cubic LiHfPtTl intermetallic (F-43m) was studied in HSE06, where its computed bandgap energy equals 1.29 eV.